First-principles data

* clean (10-10)-oriented AlN surface, reacted ZrCp(NMe2)3 (split into C9H17N2Zr (on Al and N) and C2H6N (on Al)), adsorption density 0.59 nm⁻²: r²SCAN on r²SCAN+rVV10 geometries (remark: other products may be lower) E_vac(with adsorbate) − E_vac(without adsorbate) -0.82 eV
* bare Ge(100), with buckled dimers (p(2×2)), intact adsorbed GaEt3, coverage 0.78 per nm²: r²SCAN on r²SCAN+rVV10 geometries (remark: at best metastable, as a reacted form is lower) E_vac(with adsorbate) − E_vac(without adsorbate) -0.11 eV
* ZrO2(-111) (monoclinic, clean surface), intact adsorbed AlEt3, adsorption density 0.75 nm⁻²: r²SCAN on r²SCAN+rVV10 geometries E_vac(with adsorbate) − E_vac(without adsorbate) 0.02 eV
* ZnO(0001) (wurtzite, hydroxylated, 5.6 bridging OH/nm²), intact adsorbed H2O2, adsorption density 0.92 nm⁻²: r²SCAN on r²SCAN+rVV10 geometries (remark: the slab has an unscreened polarization field; at best metastable, as a reacted form is lower; a bond of the surface opens) E_vac(with adsorbate) − E_vac(without adsorbate) 0.94 eV
* Si0.5Ge0.5(100)-(2×1), with one H on each dimer atom, adsorbed product of the step Si-H* + SiH(NMe2)3 → Si-SiH(NMe2)2* + HNMe2, coverage 0.82 per nm²: r²SCAN on r²SCAN+rVV10 geometries (remark: one random arrangement of the alloy; the product may have lower forms) E_vac(with adsorbate) − E_vac(without adsorbate) -0.43 eV
* fluorinated m-HfO2(-111) at a coverage of 18.3 F atoms nm⁻², intact adsorbed PH3, adsorption density 0.76 nm⁻²: r²SCAN on r²SCAN+rVV10 geometries (remark: the surface is metastable, as it has a lower form; a bond of the surface opens) E_vac(with adsorbate) − E_vac(without adsorbate) -0.50 eV
* α-cristobalite SiO2(101) with 2.4 OSiMe3 and 2.4 OH per nm², intact adsorbed AlHMe2, coverage 0.61 per nm²: r²SCAN on r²SCAN+rVV10 geometries (remark: one of several forms of this termination) E_vac(with adsorbate) − E_vac(without adsorbate) 0.27 eV
* Al2O3 (amorphous, 7.2 surface OH per nm²), reacted Hf(NEt2)4 (turned into C16H41HfN4 (with H from the slab, on O)), adsorption density 0.45 nm⁻²: r²SCAN on r²SCAN+rVV10 geometries (remark: one small patch, and a learned potential made the glass; the surface is metastable, as it has a lower form; other products may be lower) E_vac(with adsorbate) − E_vac(without adsorbate) -0.25 eV
* Si(100)-(2×1), with one Cl on each dimer atom, reacted Hf(MeCp)2Me(OMe) (split into C13H17ClHfO (with Cl from the slab, with no bond to the surface) and CH3 (on Si)), coverage 0.42 per nm²: r²SCAN on r²SCAN+rVV10 geometries (remark: other products may be lower) E_vac(with adsorbate) − E_vac(without adsorbate) -0.34 eV
* hydroxylated anatase TiO2(001), with 4.7 terminal OH per nm², adsorbed product of the step O-H* + SiCl4 → O-SiCl3* + HCl, coverage 0.78 per nm²: r²SCAN on r²SCAN+rVV10 geometries (remark: the real surface's full reconstruction is left out; the product may have lower forms) E_vac(with adsorbate) − E_vac(without adsorbate) 0.15 eV
* OH-terminated bixbyite In2O3(111) with a bridging OH density of 3.4 nm⁻², adsorbed product of the step O-InMe2* + H2O → O-InMe(OH)* + CH4 (earlier: InMe3 binds at O-H and loses Me as CH4), adsorption density 0.56 nm⁻²: r²SCAN on r²SCAN+rVV10 geometries (remark: the product may have lower forms) E_vac(with adsorbate) − E_vac(without adsorbate) 0.12 eV